Relaxed structures from a DFT study of NO adsorbed on Ir(111) precovered with 3.1 acac per nm²

They can include metastable forms and reference structures, such as a clean host or a free molecule. Learned potentials proposed many of the starting structures, and made any amorphous part.

A slab (C25H35Ir150O10), relaxed in rev-vdW-DF2 with the first 100 atoms held:
220
Lattice="13.643 0 0 -6.8215 11.8152 0 0 0 30" pbc="T T F"
Ir 1.364 0.788 6
Ir 4.093 0.788 6
Ir 6.821 0.788 6
Ir 9.55 0.788 6
Ir 12.279 0.788 6
Ir 0 3.151 6
Ir 2.729 3.151 6
Ir 5.457 3.151 6
Ir 8.186 3.151 6
Ir 10.914 3.151 6
Ir -1.364 5.514 6
Ir 1.364 5.514 6
Ir 4.093 5.514 6
Ir 6.822 5.514 6
Ir 9.55 5.514 6
Ir -2.729 7.877 6
Ir 0 7.877 6
Ir 2.729 7.877 6
Ir 5.457 7.877 6
Ir 8.186 7.877 6
Ir -4.093 10.24 6
Ir -1.364 10.24 6
Ir 1.364 10.24 6
Ir 4.093 10.24 6
Ir 6.822 10.24 6
Ir 0 0 8.228
Ir 2.729 0 8.228
Ir 5.457 0 8.228
Ir 8.186 0 8.228
Ir 10.914 0 8.228
Ir -1.364 2.363 8.228
Ir 1.364 2.363 8.228
Ir 4.093 2.363 8.228
Ir 6.822 2.363 8.228
Ir 9.55 2.363 8.228
Ir -2.729 4.726 8.228
Ir 0 4.726 8.228
Ir 2.729 4.726 8.228
Ir 5.457 4.726 8.228
Ir 8.186 4.726 8.228
Ir -4.093 7.089 8.228
Ir -1.364 7.089 8.228
Ir 1.364 7.089 8.228
Ir 4.093 7.089 8.228
Ir 6.821 7.089 8.228
Ir -5.457 9.452 8.228
Ir -2.729 9.452 8.228
Ir 0 9.452 8.228
Ir 2.729 9.452 8.228
Ir 5.457 9.452 8.228
Ir 0 1.575 10.456
Ir 2.729 1.575 10.456
Ir 5.457 1.575 10.456
Ir 8.186 1.575 10.456
Ir 10.914 1.575 10.456
Ir -1.364 3.938 10.456
Ir 1.364 3.938 10.456
Ir 4.093 3.938 10.456
Ir 6.822 3.938 10.456
Ir 9.55 3.938 10.456
Ir -2.729 6.301 10.456
Ir 0 6.301 10.456
Ir 2.729 6.301 10.456
Ir 5.457 6.301 10.456
Ir 8.186 6.301 10.456
Ir -4.093 8.665 10.456
Ir -1.364 8.665 10.456
Ir 1.364 8.665 10.456
Ir 4.093 8.665 10.456
Ir 6.821 8.665 10.456
Ir -5.457 11.027 10.456
Ir -2.729 11.027 10.456
Ir 0 11.027 10.456
Ir 2.729 11.027 10.456
Ir 5.457 11.027 10.456
Ir 1.364 0.788 12.684
Ir 4.093 0.788 12.684
Ir 6.821 0.788 12.684
Ir 9.55 0.788 12.684
Ir 12.279 0.788 12.684
Ir 0 3.151 12.684
Ir 2.729 3.151 12.684
Ir 5.457 3.151 12.684
Ir 8.186 3.151 12.684
Ir 10.914 3.151 12.684
Ir -1.364 5.514 12.684
Ir 1.364 5.514 12.684
Ir 4.093 5.514 12.684
Ir 6.822 5.514 12.684
Ir 9.55 5.514 12.684
Ir -2.729 7.877 12.684
Ir 0 7.877 12.684
Ir 2.729 7.877 12.684
Ir 5.457 7.877 12.684
Ir 8.186 7.877 12.684
Ir -4.093 10.24 12.684
Ir -1.364 10.24 12.684
Ir 1.364 10.24 12.684
Ir 4.093 10.24 12.684
Ir 6.822 10.24 12.684
Ir 2.721 0.007 14.94
Ir 8.185 0.004 14.878
Ir 10.909 0.014 14.916
Ir 1.353 2.36 14.905
Ir 4.079 2.351 14.899
Ir 6.826 2.378 14.895
Ir 9.558 2.38 14.907
Ir 12.264 2.382 14.933
Ir -0.009 4.718 14.912
Ir 2.714 4.715 14.879
Ir 5.465 4.736 14.906
Ir 8.186 4.738 14.938
Ir -1.369 7.108 14.941
Ir 1.369 7.096 14.894
Ir 4.11 7.081 14.919
Ir 6.818 7.085 14.902
Ir 9.536 7.089 14.934
Ir -0.002 9.441 14.894
Ir 5.432 9.449 14.923
Ir -5.462 9.492 14.917
Ir -2.734 9.455 14.895
Ir 2.724 9.451 14.885
Ir -1.378 11.799 14.882
Ir 6.789 11.811 14.942
Ir -2.734 4.756 14.955
Ir 5.481 1.54 17.049
Ir 4.088 3.937 17.031
Ir 6.834 8.694 17.035
Ir 0.01 11.048 17.032
Ir -0.014 1.582 17.097
Ir 2.817 1.581 17.109
Ir 8.166 1.553 17.057
Ir 10.912 1.568 17.109
Ir 6.814 3.88 17.108
Ir -1.351 3.973 17.116
Ir 2.716 6.243 17.051
Ir 0.058 6.285 17.073
Ir 8.179 6.288 17.114
Ir -2.72 6.366 17.136
Ir 4.106 8.581 17.088
Ir -4.116 8.686 17.092
Ir -1.255 8.67 17.107
Ir 2.694 11.034 17.094
Ir 5.407 10.994 17.133
Ir -5.473 11.053 17.127
Ir 1.388 3.885 17.237
Ir 9.557 3.929 17.161
Ir 1.415 8.671 17.175
Ir -2.696 10.979 17.202
Ir 5.469 6.29 17.296
O 3.554 8.341 19.043
C 0.343 1.799 19.141
O 2.707 2.101 19.096
C -3.748 8.962 19.127
C 2.343 9.015 19.119
O -1.375 9.206 19.063
C -2.538 9.951 19.129
C 2.652 10.538 19.123
C 1.522 2.823 19.153
O 6.563 3.755 19.222
O -1.5 4.153 19.221
O 7.784 6.319 19.163
O -5.637 11.335 19.24
O 10.543 1.556 19.268
C 9.747 3.822 19.285
O -2.892 6.692 19.273
C 6.522 6.741 19.289
O 5.062 10.923 19.253
C 5.379 5.808 19.394
C 9.622 2.373 19.61
H 7.015 8.838 19.594
H -4.591 9.437 19.647
H 1.83 11.057 19.638
H -0.531 2.219 19.659
C 0.746 0.54 19.819
H 8.939 4.399 19.759
C 5.673 4.451 19.795
C -3.39 7.705 19.822
C 3.948 10.81 19.817
C 11.069 4.197 19.857
H 4.495 6.254 19.861
C 6.393 8.046 20.044
H 2.342 4.56 20.137
H 1.325 7.404 20.111
H 5.354 8.384 20.094
H -1.57 11.589 20.124
C 1.478 8.485 20.247
C 1.525 3.84 20.284
H 0.575 4.389 20.307
H 0.497 8.979 20.254
C -2.471 10.97 20.256
H -3.347 11.63 20.254
H 7.643 2.445 20.417
H 8.453 0.856 20.61
C 8.596 1.941 20.617
H 4.307 3.055 20.596
C 5.001 3.827 20.979
H 6.775 7.86 21.067
H 1.981 8.647 21.221
H -2.398 10.454 21.234
C 0.709 0.485 21.32
H 1.675 3.332 21.258
C -2.457 4.398 21.343
C -3.594 7.64 21.313
C 3.965 10.82 21.32
H 9.225 6.938 21.518
H 8.943 2.248 21.623
H 5.749 3.318 21.606
H 4.439 4.555 21.577
H -1.618 5.066 21.574
H -0.156 1.034 21.716
H 1.618 0.987 21.696
H -3.859 8.622 21.723
H 3.962 9.771 21.663
H -6.113 11.261 21.675
H 3.068 11.301 21.73
H 4.871 11.307 21.699
H 11.401 3.414 21.8
H 10.256 4.778 21.779
H -2.685 7.266 21.804
